Simulation summary

Q: What does HSE06 give for SnY4Te4(010) surface [C2/m, No. 12] (slab thickness = 4.3 Å)?
A: The calculated band gap E_g is 0.89 eV.

Q: What does MACE-MPA-0 (machine-learned potential) give for Sn2Ni3Sb2 [Cm, No. 8] (remark: without LO-TO splitting)?
A: The highest Γ-point phonon frequency is 220 cm-1.